With PBE0-D3(BJ)//ωB97X-D3(BJ), we obtain for gaseous SiH3(CH2SiMe3) (name: (trimethylsilylmethyl)silane) (remark: not checked against measurements) a vertical ionization energy of 9.87 eV and an adiabatic ionisation potential (AIP) of 9.02 eV. Calculations on gaseous WCl4(OH) (name: tetrachloro(hydroxo)tungsten) with B2GP-PLYP-D3(BJ)//ωB97X-D3(BJ) (remark: not checked against measurements) yield a vertical ionization energy of 8.42 eV, an adiabatic ionisation potential (AIP) of 8.16 eV, a vertical electron affinity (VEA) of 2.74 eV, an EA_ad of 3.03 eV and a vertical detachment energy of the anion of 3.30 eV. Calculations on gaseous SiH2(OSiH3) (name: dihydrido(siloxo)silicon) with CCSD(T)//ωB97X-D3(BJ) (remark: not checked against measurements) yield a vertical ionization energy of 8.25 eV, an adiabatic ionisation potential (AIP) of 7.04 eV, a vertical electron affinity (VEA) of 0.73 eV, an EA_ad of 1.48 eV and a vertical detachment energy of the anion of 2.28 eV. With ωB97M-V//ωB97X-D3(BJ), we obtain for gaseous ZnH(SH) (name: hydrido(sulfanyl)zinc) (remark: not checked against measurements) a vertical ionization energy of 9.73 eV, an adiabatic ionisation potential (AIP) of 9.57 eV, an EA_ad of 0.12 eV and a vertical detachment energy of the anion of 1.01 eV. With PBE0-D3(BJ)//ωB97X-D3(BJ), we obtain for gaseous AuMe(C2H4) (name: (ethylene)(methyl)gold) (remark: not checked against measurements) a vertical ionization energy of 8.70 eV, an adiabatic ionisation potential (AIP) of 8.50 eV, an EA_ad of 0.18 eV and a vertical detachment energy of the anion of 1.35 eV. With ωB97M-V//ωB97X-D3(BJ), we obtain for gaseous GeH2I2 (name: diiodogermane) a vertical ionization energy of 9.47 eV. Calculations on gaseous Ta(NtBu)H (name: (tert-butylimido)hydridotantalum) with ωB97M-V//ωB97X-D3(BJ) (remark: not checked against measurements; a ground state's spin is unsure; spin-contaminated; lacks the spin-orbit correction) yield a vertical ionization energy of 6.67 eV, an adiabatic ionisation potential (AIP) of 6.57 eV, a vertical electron affinity (VEA) of 0.83 eV and an EA_ad of 0.98 eV. Calculations on gaseous CF3CH2CH3 (name: 1,1,1-trifluoropropane) with ωB97M-V//ωB97X-D3(BJ) yield a vertical ionization energy of 12.85 eV and an adiabatic ionisation potential (AIP) of 11.51 eV. Calculations on gaseous Si(OMe)3(StBu) (name: (tert-butanethiolato)trimethoxysilane) with B2GP-PLYP-D3(BJ)//ωB97X-D3(BJ) (remark: not checked against measurements) yield a vertical ionization energy of 8.76 eV, an adiabatic ionisation potential (AIP) of 8.19 eV, an adiabatic electron affinity (anion is a weakly bound complex of fragments) of 0.29 eV and a VDE (anion optimizes to a loose complex of fragments) of 3.44 eV. With r2SCAN-D4//ωB97X-D3(BJ), we obtain for gaseous SnMe2 (name: dimethyltin) (remark: not checked against measurements) a vertical ionization energy of 7.86 eV, an adiabatic ionisation potential (AIP) of 7.56 eV, a vertical electron affinity (VEA) of 0.78 eV, an EA_ad of 0.88 eV and a vertical detachment energy of the anion of 0.88 eV. Calculations on gaseous CoOBr2 (name: dibromooxocobalt) with CCSD(T)//ωB97X-D3(BJ) (remark: not checked against measurements) yield a vertical ionization energy of 10.93 eV, a vertical electron affinity (VEA) of 3.83 eV and an EA_ad of 4.49 eV. Calculations on gaseous NiH(acac) (name: (acetylacetonato)hydridonickel) with B2GP-PLYP-D3(BJ)//ωB97X-D3(BJ) (remark: not checked against measurements) yield a vertical ionization energy of 8.91 eV, a vertical electron affinity (VEA) of 1.33 eV, an EA_ad of 1.74 eV and a vertical detachment energy of the anion of 1.94 eV. With r2SCAN-D4//ωB97X-D3(BJ), we obtain for gaseous InCl2(OCH2CF3) (name: dichloro(2,2,2-trifluoroethoxo)indium) (remark: not checked against measurements) a vertical ionization energy of 10.34 eV, an adiabatic ionisation potential (AIP) of 9.69 eV, a vertical electron affinity (VEA) of 0.82 eV, an EA_ad of 2.47 eV and a vertical detachment energy of the anion of 3.50 eV. Calculations on gaseous In(hmds) (name: (bis(trimethylsilyl)amido)indium) with B2GP-PLYP-D3(BJ)//ωB97X-D3(BJ) (remark: not checked against measurements) yield a vertical ionization energy of 8.11 eV, an adiabatic ionisation potential (AIP) of 7.65 eV, a vertical electron affinity (VEA) of 0.07 eV, an EA_ad of 0.30 eV and a vertical detachment energy of the anion of 0.43 eV. Calculations on gaseous BMe3(NMe3) (name: trimethyl(trimethylamine)boron) with PBE0-D3(BJ)//ωB97X-D3(BJ) (remark: not checked against measurements) yield a vertical ionization energy of 9.11 eV and an adiabatic ionisation potential (AIP) of 8.00 eV. Calculations on gaseous MoCl3(NEt2) (name: trichloro(diethylamido)molybdenum) with r2SCAN-D4//ωB97X-D3(BJ) (remark: not checked against measurements) yield a vertical ionization energy of 7.45 eV, an adiabatic ionisation potential (AIP) of 7.12 eV, a vertical electron affinity (VEA) of 1.03 eV, an EA_ad of 1.93 eV and a vertical detachment energy of the anion of 2.70 eV. With B2GP-PLYP-D3(BJ)//ωB97X-D3(BJ), we obtain for gaseous GeMe2Cl (name: chlorodimethylgermanium) (remark: not checked against measurements) a vertical ionization energy of 7.97 eV, an adiabatic ionisation potential (AIP) of 6.89 eV, a vertical electron affinity (VEA) of 1.15 eV, an EA_ad of 1.98 eV and a vertical detachment energy of the anion of 2.58 eV. Calculations on gaseous SnH2Br (name: bromodihydridotin) with r2SCAN-D4//ωB97X-D3(BJ) (remark: not checked against measurements) yield a vertical ionization energy of 8.62 eV, an adiabatic ionisation potential (AIP) of 7.82 eV, a vertical electron affinity (VEA) of 1.80 eV, an EA_ad of 2.53 eV and a vertical detachment energy of the anion of 2.93 eV. Calculations on gaseous Si(O)HMe (name: hydrido(methyl)oxosilicon) with PBE0-D3(BJ)//ωB97X-D3(BJ) (remark: not checked against measurements) yield a vertical ionization energy of 10.12 eV, an EA_ad of 0.62 eV and a vertical detachment energy of the anion of 1.47 eV. Calculations on gaseous Si(vinyl)F3 (name: trifluoro(vinyl)silane) with r2SCAN-D4//ωB97X-D3(BJ) (remark: not checked against measurements) yield a vertical ionization energy of 11.19 eV and an adiabatic ionisation potential (AIP) of 10.39 eV. Calculations on gaseous AlMe2(OEt) (name: ethoxodimethylaluminium) with B2GP-PLYP-D3(BJ)//ωB97X-D3(BJ) (remark: not checked against measurements) yield a vertical ionization energy of 9.72 eV and an adiabatic ionisation potential (AIP) of 8.92 eV. Calculations on gaseous W(OH)2 (name: dihydroxotungsten) with B2GP-PLYP-D3(BJ)//ωB97X-D3(BJ) (remark: not checked against measurements; a ground state's spin is unsure) yield a vertical ionization energy of 7.04 eV, an adiabatic ionisation potential (AIP) of 7.01 eV and an EA_ad of 0.35 eV. Calculations on gaseous InHFCl (name: chlorofluorohydridoindium) with B2GP-PLYP-D3(BJ)//ωB97X-D3(BJ) (remark: not checked against measurements) yield a vertical ionization energy of 11.66 eV, an adiabatic ionisation potential (AIP) of 10.92 eV, a vertical electron affinity (VEA) of 0.29 eV, an EA_ad of 1.60 eV and a vertical detachment energy of the anion of 2.67 eV. Calculations on gaseous AsCl2(NHMe) (name: dichloro(methylamino)arsine) with r2SCAN-D4//ωB97X-D3(BJ) (remark: not checked against measurements) yield a vertical ionization energy of 9.45 eV, an EA_ad of 1.51 eV and a vertical detachment energy of the anion of 2.82 eV.